First-principles data

Task: estimate the DFT (PBEsol) result for AgSn2 (Fm-3m, No. 225) (remark: doubtful).
Answer: electronic DOS in a window of about ±0.2 eV centered on the Fermi energy 0.534 states/eV per atom and avg. Fermi velocity vF 10.22 10⁵ m/s

Q: What does r2SCAN meta-GGA give for CHfNTi (P4/mmm, No. 123) (uniaxial strain ∥ [001]: +1.6%)?
A: The electronic DOS in a window of about ±0.2 eV centered on the Fermi energy is 0.303 states/eV per atom, the avg. Fermi velocity vF is 6.562 10⁵ m/s, the energy difference ΔE with respect to the unstrained lattice is 4.709 meV/atom and the uniaxial stress (+ tensile, − compressive) is 8.171 GPa.